First-principles data

When PtRbCsCl4Br2 (No. 119) is calculated with LDA (remark: doubtful), the hole mass (harmonic mean over directions) is 2.449 m_e.